Computed values

FeCo2Pt5 (space group Amm2) | r2SCAN | density of states N(E) averaged over approximately E_F ± 0.4 eV 0.710 states/eV per atom | spin polarization near the Fermi level -42.70 % | largest single-site spin moment (m_max) 3.467 μB | energy relative to the ordered Cmmm structure -10.80 meV atom⁻¹
W3Si5C8 (space group P3m1) | r2SCAN | density of states N(E) averaged over approximately E_F ± 0.4 eV 0.340 states/eV per atom
Sc₇Ge₂Te₂ (space group Imm2) | r2SCAN-L | density of states N(E) averaged over approximately E_F ± 0.4 eV 0.971 states/eV per atom
ZnAuAg3 (space group P1) | N12 | density of states N(E) averaged over approximately E_F ± 0.4 eV 0.262 states/eV per atom
Sn2Cu5S7 (space group C2), +2.4% biaxial strain in the (100) plane | PBEsol | density of states N(E) averaged over approximately E_F ± 0.4 eV 0.371 states/eV per atom | strain energy E_s 5.976 meV atom⁻¹ | average of the two in-plane principal stresses (tension taken as positive) 2.138 GPa
ordered Ga₂.₅Al₀.₅NAs₂ (space group Cm), uniaxial strain ε = -3% along [001] | LDA (remark: doubtful: the average over energy may be far from the value at the Fermi level itself, and can even change the other way) | density of states N(E) averaged over approximately E_F ± 0.4 eV 0.041 states/eV per atom
Ti₅NbRu₆ (space group Immm) | r2SCAN | density of states N(E) averaged over approximately E_F ± 0.4 eV 0.397 states/eV per atom
V₅Mn₆Si (space group Cmmm) | PBEsol | density of states N(E) averaged over approximately E_F ± 0.4 eV 0.611 states/eV per atom | spin polarization near the Fermi level -13.52 % | largest single-site spin moment (m_max) 0.248 μB
Hf₆MnAsP (space group P-6), spin-unpolarized | HSE06 | density of states N(E) averaged over approximately E_F ± 0.4 eV 0.536 states/eV per atom
Cu₂HgGeS₄ (space group Ama2) | PBEsol | density of states N(E) averaged over approximately E_F ± 0.4 eV 0.336 states/eV per atom | energy relative to the ordered I-42m structure 88.11 meV atom⁻¹
TaZrTi₂O₈ (space group P422) | LAK | density of states N(E) averaged over approximately E_F ± 0.4 eV 0.235 states/eV per atom | spin polarization near the Fermi level 94.66 % | largest single-site spin moment (m_max) 0.462 μB
CaMgW₄O₁₀ (space group Amm2) | r2SCAN | density of states N(E) averaged over approximately E_F ± 0.4 eV 0.439 states/eV per atom
UCo6Ge6 (space group P6/mmm), +1.6% uniaxial strain along [11-20] | PBEsol (remark: doubtful) | density of states N(E) averaged over approximately E_F ± 0.4 eV 1.006 states/eV per atom
Al₆PSb₅ (space group Pmmm), at a pressure of 4.5 GPa | LDA | density of states N(E) averaged over approximately E_F ± 0.4 eV 0.464 states/eV per atom
Y₆Ir₄AgAu (space group I4/mmm), keeping the Y₆Cu₄AgAu lattice | r2SCAN | density of states N(E) averaged over approximately E_F ± 0.4 eV 0.564 states/eV per atom | VRH shear modulus G 35.42 GPa | isotropic Young's modulus in the Voigt–Reuss–Hill (VRH) scheme 94.90 GPa | elastic constant C11 153.9 GPa | elastic constant C12 79.50 GPa | elastic constant C13 73.09 GPa
Sn8Ge7Si (space group P3m1) | r2SCAN+D3(BJ) | density of states N(E) averaged over approximately E_F ± 0.4 eV 0.117 states/eV per atom
Pt8Cu3AgGa4 (space group Immm), at 10 GPa | r2SCAN | density of states N(E) averaged over approximately E_F ± 0.4 eV 0.238 states/eV per atom
La₂Co₂PbGe₃Si₂ (space group Iba2) | SOGGA11 | density of states N(E) averaged over approximately E_F ± 0.4 eV 0.396 states/eV per atom
Sn3Si5C6Ge2 (space group P3m1), +0.8% biaxial strain in the (0001) plane | vdW-DF-cx | density of states N(E) averaged over approximately E_F ± 0.4 eV 0.126 states/eV per atom
TiMo₃S₂Te₆ (space group P3m1), at a pressure of 4.5 GPa | M06-SX | density of states N(E) averaged over approximately E_F ± 0.4 eV 0.152 states/eV per atom
Ir₈Li₃CuGe₄ (space group I4/mmm) | mBEEF | density of states N(E) averaged over approximately E_F ± 0.4 eV 0.307 states/eV per atom
In13C2 (space group R-3m) | LDA | density of states N(E) averaged over approximately E_F ± 0.4 eV 0.334 states/eV per atom
HfZr3Se6Te2 (space group P3m1), at 3 GPa | r2SCAN-L | density of states N(E) averaged over approximately E_F ± 0.4 eV 0.208 states/eV per atom
Nb₂MoReSe₈ (space group P3m1), under biaxial strain of -3% in the (0001) plane | rVV10 | density of states N(E) averaged over approximately E_F ± 0.4 eV 0.618 states/eV per atom | strain energy E_s 21.82 meV atom⁻¹ | average of the two in-plane principal stresses (tension taken as positive) -5.019 GPa